DFT results

## half-Heusler ZrCoAs
GGA-PBEsol results
softest optical mode frequency at q = 0 (negative if unstable): 222.8 cm^-1
mean electronic dielectric constant ε<sub>∞</sub>: 18.01
orientationally averaged refractive index in the long-wavelength limit: 4.244
linear birefringence (e-ray index minus o-ray index): 0.000

## ordered Hf<sub>0.5</sub>Zr<sub>0.5</sub>N (P4/mmm, #123), +1% biaxial strain parallel to (001)
GGA-PBE results
softest optical mode frequency at q = 0 (negative if unstable): 170.9 cm^-1

## ordered ZnS<sub>0.5</sub>Se<sub>0.5</sub> (P3m1, #156)
PET-MAD-S 1.6 (machine-learned potential) results
softest optical mode frequency at q = 0 (negative if unstable): 47.97 cm^-1

## TaRuCoAl (P4mm, #99)
GGA-PBEsol results
softest optical mode frequency at q = 0 (negative if unstable): 143.5 cm^-1